The reaction Si-O + HF → Si-F + H-O of one molecule with one Si-O bond in MgSiO3 in the amorphous state (for one 1.65 Å Si–O bond chosen for a low-energy transition state, attacked Si bonded to 4 O, leaving O bonded to 1 Si and 2 Mg at 93° and 113° to that bond) was studied in PBE0-D3(BJ) on r2SCAN+rVV10 geometries (remark: a learned potential made the glass), where its calculated gap of the cell at Γ (before the molecule comes) equals 6.43 eV.
K at the C position in 4H-carborundum in P6_3mc, No. 186 (at the 2b Wyckoff position with 4 Si nearest neighbours, average distance 1.88 Å) was studied in r²SCAN, where its Bader charge of the K atom (defect charge +5) equals 0.70 e, its Bader charge of the K atom (defect charge +4) equals 0.70 e, its Bader charge of the K atom (defect charge +2) equals 0.70 e, its Bader charge of the K atom (defect charge +1) equals 0.70 e, its Bader charge of the K atom (defect charge -1) equals 0.70 e and its Bader charge of the K atom (defect charge -2) equals 0.69 e.
an isolated slab with 2 metal-atom layers built from bulk P42/nmc ZrO2 in the (101) orientation (orientation given for a 3.6 × 3.6 × 5.2 Å bulk cell, uncapped film at its equilibrium in-plane lattice constants, areas referred to the as-cut film) was studied in r2SCAN on r2SCAN+rVV10 geometries (remark: not checked against measurements; the film left that phase as it relaxed, and what it became depends on the search), where its excess energy per surface area (mean of both faces, relative to the crystal) equals 0.867 J/m², its energy relative to the bulk monoclinic (P21/c) phase equals 694.7 meV per cation and its magnitude of the difference between its faces' vacuum levels equals 0.00 eV.
Within r²SCAN, a Ga vacancy neighboring B at the Ga position in GaAs (gallium monoarsenide) (in the lowest-energy configuration along its migration path) (remark: this method missed its lab check) is found to have a relaxation volume (charge -3, Fermi level at the valence band top) of -32.8 Å³ and a relaxation volume (charge -3, Fermi level at the conduction band bottom) of -86.0 Å³.
The reaction SiH4 → SiH3* + H* (opening one of the surface's Si-Si bonds) on Si(110) slab with one H adsorbed on each Si atom of the top layer (A = 1.25 nm² per cell) was studied in optB88-vdW//r2SCAN+rVV10 (remark: r2SCAN+rVV10 missed its lab check on barriers), where its activation barrier (from the adsorbed state) equals 2.62 eV and its transition-state energy (relative to the separated reactants) equals 2.41 eV.
Within PBEsol, polar orthorhombic (Pca21) HfO2 with Gd on 6.25% of the cation sites and compensating vacancies on 1.56% of the O sites (stress-free, Hf30Gd2O63 SQS supercell, one configuration) (remark: not checked against measurements) is found to have a Hill bulk modulus of 210 GPa and a Hill shear modulus of 103 GPa.
A Zn atom (neighbours O at 1.83, 1.91 and 2.08 Å; nearest metal Ga at 2.68 Å; 2.15 Å from the defect) at an O vacancy (charge +1; the missing O was bonded to 2 Ga and 2 Zn; nearest metals Ga at 1.7 Å, Zn at 2.1 Å, Zn at 2.3 Å, Ga at 2.6 Å and Zn at 3.5 Å) in amorphous InGaZnO4 with a low mass density of 5.24 g cm⁻³ was studied in r²SCAN (remark: not checked against measurements; a learned potential made the glass; the structure isn't a minimum in HSE06; the isotropic part lacks core polarization; this form is never the stable one in HSE06), where its isotropic ⁶⁷Zn hyperfine coupling equals 35.0 MHz, its principal ⁶⁷Zn hyperfine value (smallest in size) equals 28.6 MHz, its principal ⁶⁷Zn hyperfine value (middle in size) equals 32.5 MHz and its principal ⁶⁷Zn hyperfine value (largest in size) equals 43.9 MHz.
Within HSE06//r2SCAN+rVV10, F/InP(110) with 20.4 F atoms nm⁻² adsorbed on the originally clean surface (surface area of 1.47 nm² per cell) (remark: a rebuilt layer, which a real surface needn't reach; r2SCAN+rVV10 missed its lab check on level shifts) is found to have a highest occupied level of the slab's upper half (relative to vacuum) of -6.18 eV and a lowest unoccupied level of the slab's upper half (relative to vacuum) of -4.08 eV.
Rh(acac)(CO)2 adsorbed on Si-terminated MnP-type RhSi(011) (axes b < a < c) (acac: acetylacetonate) was studied in r2SCAN+rVV10//rev-vdW-DF2 (remark: the same calculation in rev-vdW-DF2 missed its lab check), where its adsorption energy (negative if bound) equals -3.29 eV and its formation energy (against Rh(s), CH4(g), H2O(g) and H2(g)) equals 7.69 eV.
the gas-phase dissociation InF3(OMe2)⁻ (in loosely held pieces) → InF3⁻ + Me2O was studied in ωB97M-V//ωB97X-D3(BJ) (remark: not checked against measurements), where its dissociation energy at 0 K equals 0.30 eV.
Within a mean-field microkinetic model on RPBE//rev-vdW-DF2 (worse than guessing on published processes), thermal ALD of Ni2Si on Ni-terminated δ-Ni2Si(100) (axes b < a < c) from Ni(tmeda)Cl2, then SiH3Cl (doses: 10 Pa for 2 s then 100 Pa for 10 s, with 5 s purges, tmeda: tetramethylethylenediamine) (remark: this model missed its lab check; growth from the precursor alone may be false; the model has no sink for the precursor's carbon, so any that stays limits growth; some by-products' volatility is assumed; the precursor may be bound too weakly, as this method favours another spin; saturation is unsure, as dense layers rebuild the surface; self-limited growth, off the film's composition; the amount may depend on the film's assumed reach) is found to have a net Ni growth per cycle (400 °C) of 21 atoms/nm² and a net Si growth per cycle (400 °C) of 42 atoms/nm².
Within transition-state theory on r2SCAN+rVV10, the reaction NH2* + AcOH → OAc* + NH3 (AcOH = acetic acid) on amorphous Si3N4, surface groups: 4.3 NH2/nm² + 4.3 NH/nm² (1.16 nm² slab cell, gas phase at 10 Pa) (remark: this method missed its lab check on sticking probabilities; an unconfirmed saddle; its edge-sharing tetrahedra may be unusually reactive; one patch of a glass that a learned potential made; the slab has a lower form; with estimated vibrations) is found to have a Arrhenius activation energy of the reaction from the adsorbed state (250 °C) of 0.80 eV, a log10 of the prefactor of the reaction from the adsorbed state in s⁻¹ (250 °C) of 13.3, a log10 of the rate constant of the reaction from the adsorbed state in s⁻¹ (250 °C) of 5.6, a log10 of the reverse rate constant in s⁻¹ (250 °C) of 4.6 and a log10 of the reaction probability per collision (250 °C) of -3.5.